Calculated properties

* Ta2AlC (P6_3/mmc, hexagonal), vacancy-mediated migration of copper, on the Al sublattice, in a pair with one Al vacancy: r2SCAN magnetic moment of Cu at the transition state 0.0 Bohr magnetons, V_rel (saddle point) 0.2 Å³, minimum Cu-Ta distance at the transition state 2.81 angstrom, minimum Cu-Al distance at the transition state 2.93 angstrom